Simulation summary

1. ZnAl2SnN4 (Cm): DFT-HSE06 relative energy taking the Pm atomic ordering with 46% unlike-species pairs as zero -25.46 meV per atom
2. Al2GaScN4 (#8): SevenNet-l3i5 (machine-learned potential) relative energy taking the Pm atomic ordering with 46% unlike-species pairs as zero -2.093 meV per atom
3. Al4NP2Sb (#38), Pm order with 62% unlike pairs: DFT-HSE06 (remark: doubtful: it includes the strain energy of another functional's geometry) relative energy taking the Pm atomic ordering with 46% unlike-species pairs as zero 31.08 meV per atom